DFT results

Within LDA, Sn2AsBr in Amm2 (under an applied pressure of 0.5 GPa) is found to have a calculated energy band gap of 0.00 eV. La2MnAlO6 in P4/mmm (at 16 GPa) was studied in PBE, where its calculated energy band gap equals 0.00 eV.